Simulation summary

DFT (PBEsol) run on trigonal GaAl2SbP2 in P3m1 finished: enthalpy of formation = -0.30 eV per atom
r2SCAN meta-GGA run on nitratine (NaNO3) in R-3c (remark: doubtful: it includes the strain energy of another functional's geometry) finished: enthalpy of formation = -1.02 eV per atom [measured: formation enthalpy -467.9 kJ/mol (298 K)]
DFT (PBEsol) run on trigonal HfTa2CN2 in P3m1 finished: enthalpy of formation = -1.16 eV per atom
DFT (PBEsol) run on cubic ordered Zr0.75Ti0.25N in Pm-3m finished: enthalpy of formation = -1.91 eV per atom